Relaxed structures from a DFT study of N on O's site next to Y on Hf's site in HfO2 (P21/c)

They can include metastable forms and reference structures, such as a clean host or a free molecule. Learned potentials proposed many of the starting structures, and made any amorphous part.

A periodic cell (Hf47NO95Y, charge +4), relaxed in HSE06:
144
Lattice="-4.2463 10.3485 -5.2284 4.2463 10.3485 5.2284 11.134 -5.1742 -5.2284" pbc="T T T"
Y 7.703 7.823 -8.991
N 8.666 4.992 -8.222
O 6.392 6.406 -7.808
O 6.589 3.797 -7.718
O 6.613 9.17 -7.697
O 8.53 1.729 -7.125
O 3.421 6.856 -7.055
Hf 0.018 7.987 -6.775
Hf 5.117 7.948 -6.73
Hf 7.307 0.2 -6.326
Hf 2.21 5.386 -6.322
Hf 7.317 10.568 -6.303
Hf 7.19 5.205 -6.227
O 8.975 -0.893 -6.018
O 9.013 4.233 -5.985
O 3.907 4.267 -5.99
O 9.021 9.299 -6.021
O 3.967 9.469 -6.034
O -1.202 9.506 -5.823
O 5.748 1.34 -5.351
O 10.904 6.541 -5.396
O 0.697 11.669 -5.376
O 10.896 1.368 -5.31
O 0.651 6.52 -5.33
O 5.718 6.454 -5.287
O 5.768 11.681 -5.346
O 10.863 11.654 -5.338
O 1.256 8.986 -5.163
O 6.213 3.844 -5.091
O 6.243 8.992 -5.106
O 8.183 6.237 -4.721
O 8.08 0.954 -4.481
O 8.091 11.214 -4.459
O 2.938 6.019 -4.413
O 2.95 11.21 -4.445
Hf -0.055 10.175 -4.26
Hf 9.802 4.999 -4.159
Hf 9.739 10.059 -4.151
Hf 9.718 -0.164 -4.133
Hf 4.629 4.958 -4.092
Hf 4.682 10.121 -4.126
Hf 9.79 15.297 -4.13
Hf 6.893 2.395 -3.684
Hf 12.028 2.377 -3.684
Hf 1.812 7.498 -3.68
Hf 6.89 7.527 -3.714
Hf 12.045 7.554 -3.681
O -2.09 11.095 -3.71
Hf 11.835 12.604 -3.709
Hf 6.873 12.709 -3.724
Hf 1.88 12.772 -3.708
O 8.629 -1.716 -3.402
O 3.456 3.455 -3.356
O 8.565 3.593 -3.38
O 3.477 8.638 -3.402
O 8.564 8.654 -3.362
O 3.528 13.849 -3.384
O 8.582 13.813 -3.424
O -1.875 9.098 -3.291
O -1.486 13.731 -3.297
O 5.35 1.271 -2.732
O 10.444 1.3 -2.732
O 5.322 6.429 -2.706
O 10.475 6.434 -2.747
O 0.168 6.458 -2.7
O 10.399 11.53 -2.74
O 0.275 11.628 -2.749
O 5.303 11.602 -2.732
O 5.326 16.817 -2.721
O 0.572 9.058 -2.559
O 5.824 -1.244 -2.522
O 0.688 3.922 -2.515
O 5.786 3.918 -2.489
O 10.952 3.931 -2.51
O 5.802 9.073 -2.501
O 10.909 9.061 -2.511
O 0.813 14.334 -2.473
O 5.827 14.278 -2.503
O 7.705 1.707 -1.867
O 7.707 6.766 -1.918
O 7.615 12.002 -1.859
O 12.783 1.671 -1.823
O 2.522 6.867 -1.81
O 12.812 6.86 -1.842
O 2.53 12.09 -1.802
O 2.554 17.278 -1.838
O 2.506 1.653 -1.715
Hf -0.905 2.83 -1.546
Hf 4.222 2.803 -1.528
Hf 9.39 2.843 -1.534
Hf 4.248 7.96 -1.525
Hf 9.349 7.961 -1.525
Hf 9.25 13.102 -1.519
Hf 4.26 13.162 -1.506
Hf -0.617 13.28 -1.489
Hf -0.873 7.897 -1.416
Hf 1.272 0.129 -1.217
Hf 6.568 0.224 -1.166
Hf 1.341 5.378 -1.084
Hf 6.476 5.377 -1.082
Hf 11.614 5.39 -1.094
Hf 6.439 10.536 -1.081
Hf 1.36 10.571 -1.093
Hf 1.411 15.824 -1.07
O 13.342 4.294 -0.773
O 8.13 9.404 -0.751
O 3.026 9.453 -0.812
O 3.069 14.68 -0.768
O 3.003 4.242 -0.736
O 8.154 4.253 -0.742
O -0.08 1.281 -0.134
O 4.892 6.482 -0.104
O 10.061 6.502 -0.114
O 4.883 11.67 -0.116
O 0.11 3.978 0.008
O 5.356 3.833 0.123
O 10.512 3.857 0.1
O 0.223 9.045 0.107
O 5.343 9.006 0.108
O 10.487 9.034 0.108
O 0.303 14.249 0.125
O 5.368 14.186 0.123
O 0.29 19.356 0.147
O 2.057 6.006 0.823
O 7.255 6.114 0.764
O 12.404 6.093 0.784
O 2.067 11.233 0.769
O 7.209 11.256 0.786
O 2.138 16.563 0.782
Hf 3.81 4.972 1.094
Hf 8.952 4.981 1.079
Hf 3.769 10.132 1.055
Hf 8.915 10.15 1.079
Hf 3.81 15.328 1.091
Hf 6.038 7.551 1.506
Hf 11.162 7.559 1.517
Hf 6.004 12.717 1.526
O 2.598 8.638 1.826
O 2.595 13.864 1.839
O 7.686 8.739 1.904
O 4.472 6.45 2.507
O 4.445 11.593 2.471
O 4.902 9.08 2.702
Hf 3.325 7.947 3.687

A periodic cell (Hf47NO95Y, charge +3, net moment 1 μB), relaxed in HSE06:
144
Lattice="-4.2463 10.3485 -5.2284 4.2463 10.3485 5.2284 11.134 -5.1742 -5.2284" pbc="T T T"
Y 7.712 7.769 -9.017
O 6.352 6.412 -7.825
O 6.587 3.808 -7.718
O 6.627 9.158 -7.702
O 8.543 1.707 -7.13
O 3.421 6.856 -7.057
Hf 0.017 7.986 -6.775
Hf 5.119 7.951 -6.737
Hf 2.294 10.566 -6.372
Hf 7.315 0.21 -6.329
Hf 7.221 5.212 -6.265
Hf 2.214 5.385 -6.325
Hf 7.326 10.563 -6.311
O 8.976 -0.897 -6.015
O 3.905 4.261 -5.987
O 9.024 9.308 -6.012
O 3.953 9.462 -6.027
O 8.98 4.173 -5.931
O -1.183 9.455 -5.896
O 10.955 -3.882 -5.39
O 10.91 6.539 -5.389
O 0.674 11.658 -5.356
O 5.75 1.34 -5.348
O 10.895 1.379 -5.327
O 0.659 6.514 -5.341
O 5.734 6.454 -5.299
O 5.773 11.675 -5.349
O 10.878 11.664 -5.337
O 6.224 3.851 -5.099
O 1.224 8.997 -5.144
O 6.243 8.994 -5.109
O 8.199 6.251 -4.741
O 8.086 0.956 -4.48
O 8.097 11.222 -4.463
O 2.949 6.029 -4.421
O 2.964 11.225 -4.448
Hf 9.793 4.988 -4.158
Hf -0.149 10.163 -4.223
Hf 9.731 -0.168 -4.138
Hf 4.637 4.957 -4.101
Hf 4.683 10.121 -4.132
Hf 9.753 10.078 -4.147
O -2.171 11.041 -4.08
Hf 9.787 15.307 -4.131
Hf 6.892 2.393 -3.682
Hf 12.026 2.38 -3.691
Hf 1.809 7.509 -3.691
Hf 6.898 7.527 -3.725
Hf 12.041 7.55 -3.686
Hf 11.879 12.646 -3.706
Hf 6.878 12.708 -3.722
Hf 1.861 12.757 -3.708
O 8.625 -1.709 -3.402
O 3.457 3.457 -3.353
O 8.55 3.6 -3.351
O 3.481 8.643 -3.4
O 8.568 8.663 -3.366
O 3.514 13.848 -3.382
O 8.574 13.821 -3.417
O -1.882 9.063 -3.271
O -1.503 13.746 -3.283
N -2.429 10.277 -3.019
O 10.466 6.435 -2.75
O 5.342 1.269 -2.725
O 10.446 1.298 -2.737
O 5.328 6.43 -2.715
O 0.177 6.464 -2.717
O 0.253 11.63 -2.74
O 5.306 11.601 -2.732
O 10.417 11.551 -2.742
O 5.338 16.801 -2.732
O 0.604 9.07 -2.55
O 5.824 -1.247 -2.517
O 0.683 3.926 -2.515
O 5.782 3.916 -2.488
O 10.942 3.926 -2.511
O 5.807 9.073 -2.5
O 10.91 9.069 -2.51
O 0.805 14.328 -2.47
O 5.82 14.269 -2.5
O 7.695 1.695 -1.862
O 7.71 6.764 -1.926
O 7.622 12.001 -1.859
O 2.562 17.253 -1.855
O 12.787 1.668 -1.831
O 2.528 6.868 -1.817
O 12.795 6.863 -1.845
O 2.529 12.082 -1.807
O 2.497 1.665 -1.702
Hf -0.911 2.824 -1.545
Hf 4.217 2.8 -1.516
Hf 9.379 2.835 -1.53
Hf 4.247 7.963 -1.526
Hf 9.351 7.965 -1.529
Hf 9.264 13.107 -1.522
Hf 4.256 13.161 -1.506
Hf -0.628 13.274 -1.489
Hf -0.887 7.939 -1.445
Hf 1.285 0.134 -1.149
Hf 1.33 5.391 -1.09
Hf 6.473 5.378 -1.086
Hf 11.602 5.389 -1.096
Hf 6.441 10.539 -1.081
Hf 1.362 10.569 -1.091
Hf 1.407 15.822 -1.071
O 13.312 4.282 -0.772
O 8.134 9.412 -0.76
O 3.033 9.454 -0.804
O 3.065 14.672 -0.767
O 2.998 4.246 -0.734
O 8.145 4.247 -0.738
O 4.892 6.483 -0.109
O 10.047 6.502 -0.121
O 4.884 11.67 -0.115
O 0.122 3.972 0.012
O 5.35 3.83 0.124
O 10.499 3.852 0.102
O 5.347 9.008 0.114
O 10.486 9.033 0.107
O 0.223 9.056 0.106
O 0.3 14.247 0.125
O 5.369 14.184 0.125
O 0.253 19.357 0.135
O 2.059 6.02 0.814
O 7.248 6.108 0.756
O 12.381 6.086 0.783
O 2.077 11.236 0.774
O 7.208 11.252 0.793
O 2.149 16.564 0.77
Hf 3.8 4.969 1.096
Hf 8.943 4.975 1.082
Hf 3.78 10.135 1.071
Hf 8.916 10.145 1.081
Hf 3.811 15.327 1.09
Hf 6.037 7.549 1.508
Hf 11.158 7.557 1.515
Hf 6.004 12.714 1.536
O 2.601 8.644 1.828
O 2.591 13.863 1.832
O 7.707 8.707 1.871
O 4.467 6.449 2.506
O 4.453 11.594 2.481
O 4.916 9.088 2.726
Hf 3.328 7.957 3.693

A periodic cell (Hf47NO95Y, charge +4), relaxed in DD-r2SCAN (22% exact exchange):
144
Lattice="-4.2408 10.328 -5.2028 4.2408 10.328 5.2028 11.0645 -5.164 -5.2028" pbc="T T T"
Y 7.643 7.801 -8.954
N 8.598 4.974 -8.201
O 6.334 6.389 -7.768
O 6.537 3.791 -7.68
O 6.561 9.152 -7.662
O 8.453 1.735 -7.074
O 3.366 6.86 -6.999
Hf 5.071 7.927 -6.697
Hf -0.005 7.963 -6.741
Hf 7.248 0.194 -6.292
Hf 2.176 5.368 -6.29
Hf 7.257 10.541 -6.271
Hf 7.136 5.193 -6.196
O 8.923 -0.877 -6.005
O 8.961 4.239 -5.967
O 3.881 4.276 -5.977
O 8.962 9.286 -6.004
O 3.944 9.469 -6.024
O -1.207 9.486 -5.807
O 10.83 6.527 -5.36
O 5.695 1.336 -5.318
O 10.816 1.363 -5.28
O 5.667 6.44 -5.257
O 0.624 6.506 -5.3
O 0.671 11.646 -5.345
O 10.784 11.629 -5.306
O 5.712 11.656 -5.313
O 6.17 3.831 -5.067
O 1.237 8.963 -5.142
O 6.199 8.969 -5.083
O 8.122 6.216 -4.687
O 8.009 0.926 -4.436
O 2.888 5.977 -4.367
O 2.899 11.157 -4.399
O 8.022 11.172 -4.421
Hf -0.069 10.15 -4.237
Hf 9.661 -0.166 -4.111
Hf 4.591 4.946 -4.069
Hf 9.744 4.989 -4.136
Hf 9.678 10.04 -4.128
Hf 4.645 10.1 -4.105
Hf 9.729 15.268 -4.108
Hf 6.843 2.39 -3.664
Hf 11.954 2.37 -3.667
Hf 1.789 7.483 -3.663
Hf 6.839 7.514 -3.693
Hf 11.97 7.539 -3.663
O -2.108 11.051 -3.738
Hf 11.761 12.58 -3.687
Hf 1.852 12.743 -3.69
Hf 6.825 12.683 -3.704
O 8.593 -1.741 -3.404
O 3.441 3.421 -3.357
O 8.52 3.568 -3.377
O 3.465 8.592 -3.405
O 8.521 8.619 -3.356
O 3.513 13.792 -3.388
O 8.543 13.761 -3.424
O -1.873 9.069 -3.28
O -1.473 13.678 -3.297
O 5.306 1.263 -2.712
O 10.374 1.293 -2.714
O 0.148 6.441 -2.685
O 5.278 6.409 -2.687
O 10.406 6.417 -2.727
O 10.33 11.505 -2.719
O 0.25 11.592 -2.729
O 5.258 11.572 -2.712
O 5.284 16.775 -2.704
O 5.792 -1.244 -2.513
O 0.681 3.914 -2.507
O 5.752 3.909 -2.479
O 10.895 3.921 -2.503
O 0.568 9.035 -2.549
O 10.852 9.044 -2.501
O 5.769 9.053 -2.49
O 5.793 14.247 -2.494
O 0.804 14.301 -2.465
O 7.648 6.766 -1.891
O 7.641 1.724 -1.834
O 12.699 1.682 -1.797
O 2.483 6.877 -1.779
O 12.725 6.862 -1.815
O 7.553 11.996 -1.83
O 2.489 12.085 -1.773
O 2.518 17.257 -1.813
O 2.473 1.664 -1.683
Hf -0.907 2.817 -1.537
Hf 4.196 2.79 -1.518
Hf 9.338 2.831 -1.523
Hf 4.22 7.938 -1.514
Hf 9.298 7.939 -1.515
Hf 4.231 13.127 -1.498
Hf 9.201 13.071 -1.508
Hf -0.62 13.243 -1.483
Hf -0.877 7.878 -1.409
Hf 1.259 0.123 -1.204
Hf 6.528 0.216 -1.161
Hf 1.325 5.364 -1.08
Hf 6.435 5.359 -1.074
Hf 11.548 5.372 -1.088
Hf 1.345 10.542 -1.086
Hf 6.399 10.509 -1.074
Hf 1.395 15.785 -1.066
O 2.998 4.253 -0.752
O 8.123 4.262 -0.753
O 13.285 4.3 -0.785
O 8.098 9.401 -0.762
O 3.024 9.455 -0.827
O 3.062 14.666 -0.781
O -0.102 1.271 -0.13
O 4.857 6.468 -0.098
O 10.001 6.487 -0.108
O 4.848 11.645 -0.109
O 0.112 3.964 0.002
O 5.333 3.82 0.12
O 10.464 3.843 0.096
O 0.227 9.022 0.103
O 5.32 8.982 0.106
O 10.439 9.01 0.105
O 0.305 14.216 0.121
O 5.345 14.152 0.118
O 0.294 19.313 0.146
O 2.029 5.966 0.84
O 7.204 6.078 0.78
O 12.324 6.054 0.801
O 2.043 11.186 0.786
O 7.157 11.21 0.803
O 2.119 16.515 0.791
Hf 3.792 4.961 1.091
Hf 8.909 4.969 1.077
Hf 3.753 10.111 1.053
Hf 8.872 10.129 1.077
Hf 3.794 15.297 1.085
Hf 6.006 7.535 1.501
Hf 11.107 7.543 1.51
Hf 5.973 12.691 1.52
O 2.603 8.595 1.798
O 2.598 13.815 1.813
O 7.664 8.698 1.879
O 4.447 6.429 2.502
O 4.422 11.566 2.467
O 4.888 9.061 2.688
Hf 3.318 7.925 3.671

A periodic cell (Hf47NO95Y, charge +3, net moment 1 μB), relaxed in DD-r2SCAN (22% exact exchange):
144
Lattice="-4.2408 10.328 -5.2028 4.2408 10.328 5.2028 11.0645 -5.164 -5.2028" pbc="T T T"
Y 7.65 7.748 -8.976
O 6.29 6.396 -7.783
O 6.533 3.804 -7.678
O 6.573 9.143 -7.666
O 8.467 1.715 -7.079
O 3.366 6.862 -7
Hf 5.072 7.933 -6.701
Hf -0.005 7.963 -6.74
Hf 7.255 0.206 -6.294
Hf 2.179 5.37 -6.291
Hf 2.26 10.542 -6.34
Hf 7.265 10.539 -6.277
Hf 7.163 5.202 -6.23
O 8.923 -0.878 -5.999
O 3.878 4.272 -5.972
O 8.964 9.297 -5.991
O 3.927 9.463 -6.014
O 8.923 4.179 -5.91
O -1.189 9.443 -5.88
O 10.868 -3.879 -5.356
O 10.834 6.526 -5.354
O 5.697 1.339 -5.314
O 10.815 1.376 -5.294
O 5.681 6.443 -5.266
O 0.631 6.503 -5.309
O 0.648 11.638 -5.324
O 10.798 11.64 -5.303
O 5.717 11.652 -5.315
O 6.179 3.841 -5.071
O 1.205 8.976 -5.122
O 6.199 8.974 -5.085
O 8.138 6.236 -4.709
O 8.017 0.935 -4.437
O 2.899 5.992 -4.375
O 2.915 11.178 -4.403
O 8.027 11.183 -4.423
Hf -0.163 10.142 -4.202
Hf 9.672 -0.168 -4.115
Hf 4.598 4.948 -4.075
Hf 9.733 4.982 -4.134
Hf 4.645 10.104 -4.108
Hf 9.691 10.061 -4.122
O -2.178 11.01 -4.084
Hf 9.724 15.279 -4.107
Hf 6.841 2.391 -3.661
Hf 11.951 2.376 -3.672
Hf 1.784 7.497 -3.671
Hf 6.847 7.517 -3.702
Hf 11.966 7.538 -3.666
Hf 11.804 12.623 -3.683
Hf 1.833 12.733 -3.689
Hf 6.827 12.686 -3.701
O 8.585 -1.728 -3.401
O 3.44 3.428 -3.351
O 3.466 8.602 -3.4
O 8.523 8.633 -3.357
O 3.497 13.796 -3.381
O 8.532 13.773 -3.414
O 8.502 3.581 -3.344
O -1.884 9.037 -3.262
O -1.494 13.701 -3.279
N -2.432 10.254 -3.016
O 5.297 1.264 -2.705
O 10.375 1.294 -2.717
O 0.157 6.45 -2.7
O 5.283 6.414 -2.693
O 10.397 6.421 -2.729
O 10.346 11.528 -2.72
O 0.231 11.599 -2.72
O 5.261 11.574 -2.71
O 5.295 16.763 -2.712
O 5.791 -1.243 -2.506
O 0.675 3.921 -2.505
O 5.747 3.91 -2.475
O 10.884 3.92 -2.502
O 0.597 9.051 -2.539
O 5.773 9.056 -2.488
O 10.852 9.054 -2.499
O 5.786 14.241 -2.489
O 0.795 14.298 -2.46
O 7.651 6.765 -1.899
O 7.632 1.712 -1.83
O 12.702 1.68 -1.804
O 2.489 6.878 -1.786
O 12.708 6.867 -1.816
O 7.56 11.996 -1.829
O 2.489 12.078 -1.777
O 2.526 17.235 -1.829
O 2.463 1.679 -1.673
Hf -0.914 2.814 -1.535
Hf 4.19 2.79 -1.505
Hf 9.326 2.826 -1.518
Hf 4.218 7.944 -1.514
Hf 9.299 7.947 -1.518
Hf 4.226 13.129 -1.496
Hf 9.213 13.078 -1.509
Hf -0.632 13.241 -1.48
Hf -0.891 7.922 -1.437
Hf 1.272 0.132 -1.138
Hf 1.314 5.379 -1.084
Hf 6.431 5.363 -1.076
Hf 11.536 5.375 -1.088
Hf 1.347 10.543 -1.083
Hf 6.4 10.515 -1.073
Hf 1.39 15.786 -1.065
O 13.253 4.29 -0.783
O 8.1 9.411 -0.768
O 3.028 9.457 -0.816
O 3.057 14.659 -0.778
O 2.992 4.259 -0.746
O 8.111 4.256 -0.745
O 4.856 6.472 -0.101
O 9.986 6.49 -0.113
O 4.849 11.649 -0.106
O 0.123 3.96 0.008
O 5.326 3.821 0.123
O 10.451 3.842 0.1
O 0.225 9.035 0.104
O 5.323 8.988 0.113
O 10.438 9.012 0.106
O 0.301 14.217 0.123
O 5.345 14.153 0.122
O 0.253 19.316 0.135
O 2.032 5.986 0.831
O 7.196 6.076 0.774
O 12.302 6.052 0.8
O 2.052 11.193 0.791
O 7.157 11.209 0.81
O 2.129 16.519 0.781
Hf 3.781 4.962 1.095
Hf 8.899 4.966 1.08
Hf 3.763 10.117 1.07
Hf 8.873 10.127 1.08
Hf 3.793 15.298 1.086
Hf 6.004 7.536 1.505
Hf 11.103 7.544 1.51
Hf 5.973 12.692 1.531
O 2.603 8.605 1.804
O 7.684 8.669 1.847
O 2.592 13.818 1.809
O 4.441 6.431 2.501
O 4.428 11.569 2.478
O 4.901 9.07 2.712
Hf 3.32 7.938 3.679

A periodic cell (Hf47NO95Y, charge +4), relaxed in r2SCAN:
144
Lattice="-4.2421 10.3633 -5.2226 4.2421 10.3633 5.2226 11.0983 -5.1817 -5.2226" pbc="T T T"
Y 7.673 7.821 -8.983
N 8.624 4.982 -8.211
O 6.351 6.408 -7.8
O 6.563 3.801 -7.71
O 6.591 9.183 -7.688
O 8.484 1.74 -7.093
O 3.383 6.886 -7.021
Hf 0.009 7.996 -6.765
Hf 5.093 7.957 -6.72
Hf 7.273 0.199 -6.318
Hf 2.189 5.392 -6.316
Hf 7.284 10.582 -6.296
Hf 7.162 5.215 -6.225
O 8.952 -0.879 -6.031
O 3.898 4.291 -6.002
O 8.991 4.254 -5.991
O 8.992 9.317 -6.03
O 3.959 9.502 -6.05
O -1.203 9.521 -5.838
O 10.858 6.55 -5.382
O 0.675 11.686 -5.364
O 5.713 1.343 -5.34
O 10.847 1.367 -5.303
O 0.631 6.529 -5.323
O 5.685 6.464 -5.281
O 5.732 11.696 -5.337
O 10.814 11.669 -5.329
O 1.249 8.992 -5.158
O 6.198 3.844 -5.088
O 6.225 8.999 -5.1
O 8.147 6.232 -4.697
O 8.034 0.925 -4.447
O 2.904 5.997 -4.381
O 2.918 11.199 -4.416
O 8.049 11.208 -4.434
Hf -0.07 10.181 -4.251
Hf 9.69 -0.172 -4.125
Hf 4.611 4.958 -4.084
Hf 9.778 5.002 -4.148
Hf 4.665 10.13 -4.119
Hf 9.71 10.069 -4.144
Hf 9.758 15.315 -4.122
Hf 6.862 2.393 -3.68
Hf 11.986 2.374 -3.683
Hf 1.798 7.506 -3.679
Hf 6.859 7.534 -3.709
Hf 12.002 7.56 -3.679
O -2.1 11.092 -3.738
Hf 11.797 12.621 -3.702
Hf 6.844 12.721 -3.72
Hf 1.86 12.781 -3.706
O 8.617 -1.749 -3.421
O 3.455 3.432 -3.373
O 8.547 3.576 -3.398
O 3.477 8.622 -3.421
O 8.546 8.646 -3.373
O 3.525 13.838 -3.404
O 8.564 13.807 -3.44
O -1.866 9.077 -3.298
O -1.471 13.732 -3.312
O 5.318 1.267 -2.724
O 10.4 1.297 -2.727
O 5.29 6.431 -2.7
O 10.431 6.439 -2.738
O 0.149 6.463 -2.699
O 10.356 11.543 -2.732
O 0.254 11.635 -2.739
O 5.272 11.611 -2.725
O 5.296 16.832 -2.716
O 0.58 9.069 -2.554
O 5.813 -1.246 -2.519
O 0.691 3.929 -2.515
O 5.773 3.923 -2.487
O 10.928 3.936 -2.509
O 5.79 9.085 -2.498
O 10.885 9.075 -2.508
O 5.814 14.297 -2.502
O 0.815 14.354 -2.472
O 7.667 6.795 -1.892
O 7.662 1.732 -1.838
O 12.734 1.688 -1.801
O 2.493 6.903 -1.785
O 12.759 6.886 -1.818
O 7.574 12.038 -1.834
O 2.501 12.126 -1.777
O 2.528 17.318 -1.816
O 2.482 1.672 -1.688
Hf -0.906 2.832 -1.542
Hf 4.207 2.804 -1.522
Hf 9.364 2.844 -1.528
Hf 4.234 7.97 -1.519
Hf 9.323 7.973 -1.519
Hf 9.223 13.12 -1.513
Hf 4.245 13.177 -1.502
Hf -0.616 13.293 -1.489
Hf -0.873 7.907 -1.42
Hf 1.261 0.129 -1.207
Hf 6.541 0.223 -1.164
Hf 1.33 5.387 -1.086
Hf 6.449 5.382 -1.081
Hf 11.573 5.396 -1.093
Hf 6.413 10.549 -1.08
Hf 1.349 10.583 -1.092
Hf 1.399 15.845 -1.07
O 3.008 4.272 -0.76
O 8.144 4.28 -0.763
O 13.312 4.315 -0.79
O 8.118 9.438 -0.77
O 3.031 9.488 -0.833
O 3.07 14.716 -0.787
O -0.107 1.276 -0.132
O 4.866 6.492 -0.101
O 10.019 6.51 -0.111
O 4.856 11.686 -0.113
O 0.116 3.978 0.004
O 5.349 3.832 0.122
O 10.491 3.855 0.099
O 5.336 9.013 0.108
O 10.466 9.04 0.108
O 0.23 9.052 0.106
O 5.361 14.199 0.12
O 0.311 14.265 0.124
O 0.294 19.377 0.144
O 2.036 5.99 0.843
O 7.218 6.094 0.788
O 12.35 6.073 0.809
O 2.047 11.224 0.792
O 7.173 11.246 0.81
O 2.124 16.568 0.799
Hf 3.803 4.976 1.096
Hf 8.929 4.982 1.081
Hf 3.762 10.142 1.059
Hf 8.893 10.16 1.083
Hf 3.803 15.344 1.09
Hf 6.016 7.555 1.505
Hf 11.126 7.564 1.515
Hf 5.983 12.729 1.524
O 2.604 8.626 1.804
O 2.6 13.861 1.817
O 7.682 8.722 1.879
O 4.45 6.453 2.508
O 4.423 11.606 2.474
O 4.9 9.094 2.698
Hf 3.322 7.959 3.688

A periodic cell (Hf47NO95Y, charge +3, net moment 1 μB), relaxed in r2SCAN:
144
Lattice="-4.2421 10.3633 -5.2226 4.2421 10.3633 5.2226 11.0983 -5.1817 -5.2226" pbc="T T T"
Y 7.678 7.773 -9.006
O 6.312 6.415 -7.814
O 6.565 3.815 -7.706
O 6.602 9.175 -7.69
O 8.497 1.72 -7.102
O 3.384 6.888 -7.023
Hf 0.008 7.997 -6.764
Hf 4.995 2.765 -6.737
Hf 5.095 7.963 -6.724
Hf 2.273 10.583 -6.364
Hf 7.28 0.212 -6.321
Hf 7.189 5.222 -6.254
Hf 2.191 5.393 -6.317
Hf 7.291 10.581 -6.302
O 8.951 -0.88 -6.025
O 3.895 4.288 -5.998
O 8.993 9.329 -6.018
O 3.944 9.497 -6.039
O 8.953 4.193 -5.935
O -1.182 9.477 -5.908
O 10.897 -3.89 -5.38
O 10.862 6.549 -5.377
O 5.715 1.346 -5.336
O 10.844 1.38 -5.315
O 0.637 6.526 -5.331
O 5.698 6.467 -5.288
O 0.654 11.678 -5.346
O 5.736 11.693 -5.338
O 10.826 11.68 -5.327
O 6.206 3.855 -5.09
O 1.22 9.005 -5.138
O 6.224 9.004 -5.101
O 8.162 6.25 -4.715
O 8.041 0.936 -4.449
O 2.914 6.012 -4.388
O 2.931 11.217 -4.418
O 8.054 11.22 -4.436
Hf -0.155 10.173 -4.217
Hf 9.7 -0.172 -4.128
Hf 4.616 4.961 -4.09
Hf 9.765 4.991 -4.148
Hf 4.665 10.133 -4.122
Hf 9.722 10.089 -4.138
O -2.175 11.052 -4.11
Hf 9.754 15.327 -4.121
Hf 6.861 2.394 -3.675
Hf 11.983 2.379 -3.687
Hf 1.793 7.519 -3.686
Hf 6.866 7.537 -3.717
Hf 11.997 7.558 -3.682
Hf 6.847 12.724 -3.717
Hf 11.835 12.662 -3.699
Hf 1.842 12.771 -3.704
O 8.61 -1.737 -3.417
O 3.453 3.439 -3.367
O 8.528 3.589 -3.36
O 3.479 8.631 -3.416
O 8.547 8.66 -3.374
O 3.51 13.842 -3.397
O 8.556 13.819 -3.431
O -1.877 9.056 -3.281
O -1.492 13.75 -3.295
N -2.424 10.294 -3.023
O 5.31 1.267 -2.717
O 10.4 1.297 -2.729
O 5.295 6.435 -2.706
O 10.42 6.442 -2.741
O 0.158 6.471 -2.713
O 0.234 11.64 -2.733
O 5.274 11.613 -2.723
O 10.37 11.566 -2.733
O 5.307 16.82 -2.725
O 5.812 -1.246 -2.513
O 0.684 3.935 -2.512
O 5.768 3.924 -2.483
O 10.917 3.934 -2.508
O 0.608 9.083 -2.544
O 5.794 9.089 -2.495
O 10.884 9.085 -2.507
O 0.806 14.35 -2.468
O 5.807 14.291 -2.496
O 7.669 6.794 -1.898
O 7.653 1.72 -1.834
O 12.736 1.686 -1.808
O 2.499 6.903 -1.79
O 12.741 6.892 -1.82
O 7.581 12.039 -1.833
O 2.5 12.12 -1.781
O 2.536 17.297 -1.832
O 2.473 1.686 -1.679
Hf -0.913 2.828 -1.539
Hf 4.202 2.804 -1.509
Hf 9.353 2.84 -1.522
Hf 4.232 7.976 -1.518
Hf 9.324 7.98 -1.522
Hf 4.24 13.18 -1.501
Hf -0.628 13.29 -1.486
Hf -0.888 7.953 -1.443
Hf 1.274 0.138 -1.143
Hf 1.318 5.402 -1.09
Hf 6.445 5.386 -1.082
Hf 11.561 5.398 -1.094
Hf 1.35 10.584 -1.089
Hf 6.415 10.556 -1.079
Hf 1.393 15.847 -1.069
O 3 4.277 -0.754
O 8.132 4.273 -0.753
O 13.281 4.306 -0.788
O 8.121 9.448 -0.776
O 3.036 9.49 -0.822
O 3.065 14.71 -0.784
O 4.864 6.496 -0.104
O 10.005 6.513 -0.115
O 4.857 11.69 -0.109
O 0.126 3.975 0.011
O 5.341 3.833 0.126
O 10.478 3.854 0.103
O 5.339 9.018 0.115
O 10.465 9.042 0.109
O 0.23 9.065 0.107
O 5.361 14.2 0.124
O 0.306 14.266 0.126
O 0.255 19.38 0.135
O 2.038 6.008 0.836
O 7.211 6.092 0.782
O 12.33 6.071 0.807
O 2.056 11.231 0.797
O 7.173 11.246 0.816
O 2.132 16.573 0.788
Hf 3.791 4.975 1.1
Hf 8.92 4.979 1.086
Hf 3.771 10.147 1.076
Hf 8.893 10.158 1.085
Hf 3.801 15.346 1.092
Hf 6.015 7.557 1.508
Hf 11.123 7.566 1.514
Hf 5.982 12.73 1.535
O 2.605 8.635 1.808
O 7.7 8.695 1.848
O 2.594 13.864 1.813
O 4.444 6.454 2.508
O 4.429 11.609 2.484
O 4.912 9.103 2.723
Hf 3.324 7.971 3.695
